Aluminum incorporated on the tin sublattice (Al$_{Sn}$) in kesterite Cu$_2$ZnSnS$_4$ was studied in HSE06 hybrid DFT, where its ε(0/1−) − E$_v$ equals 0.06 eV and its E$_c$ − ε(0/1−) equals 1.25 eV.
Mg on Ga's site in CuAu-I ordered InGaAs2 (space group P-4m2) was studied in r2SCAN+rVV10 with HSE06 band edges, where its ε(0/1−) − E$_v$ equals 0.02 eV and its E$_c$ − ε(0/1−) equals 0.68 eV.
A silver vacancy defect (v$_{Ag}$) in kesterite-type Ag$_2$ZnGeSe$_4$ (2c lattice site at (0, 0.5, 0.25) in reduced coordinates) was studied in DD-RSH-CAM (remark: further charges may be stable), where its ε(1+/1−) − E$_v$ equals 0.10 eV and its E$_c$ − ε(1+/1−) equals 1.57 eV.
An interstitial hydrogen atom (H$_{i}$) in CaIrO3-type MgGeO$_3$ was studied in HSE06 hybrid DFT (remark: further charges may be stable), where its ε(1+/0) − E$_v$ equals 4.72 eV and its E$_c$ − ε(1+/0) equals 0.01 eV.
Within r2SCAN+rVV10 with HSE06 band edges, interstitial Sn in 2H-SnS2 (space group P-3m1) (remark: further charges may be stable) is found to have an ε(4+/3+) − E$_v$ of 1.03 eV, an E$_c$ − ε(4+/3+) of 1.29 eV, an ε(3+/2+) − E$_v$ of 1.07 eV, an E$_c$ − ε(3+/2+) of 1.25 eV, an ε(2+/0) − E$_v$ of 1.95 eV and an E$_c$ − ε(2+/0) of 0.37 eV.
Within PBE0, interstitial H in alpha-quartz GeO2 (space group P3121) (remark: the host may rearrange around H_i(-1)) is found to have an ε(1+/1−) − E$_v$ of 5.19 eV.
Antisite indium on the zinc sublattice (In$_{Zn}$) in silver zinc indium telluride AgZnInTe$_3$ (space group Cm, monoclinic) was studied in r2SCAN+rVV10 with HSE06 band edges, where its ε(1+/0) − E$_v$ equals 1.01 eV and its E$_c$ − ε(1+/0) equals 0.01 eV.
V on Hf's site in Ca2Hf7O16 (space group R-3) (site 3a at 0 0 0) was studied in r2SCAN with HSE06 band edges (remark: further charges may be stable), where its ε(1+/0) − E$_v$ equals 2.40 eV, its E$_c$ − ε(1+/0) equals 3.57 eV, its ε(0/1−) − E$_v$ equals 3.23 eV, its E$_c$ − ε(0/1−) equals 2.74 eV, its ε(1−/2−) − E$_v$ equals 4.53 eV and its E$_c$ − ε(1−/2−) equals 1.45 eV.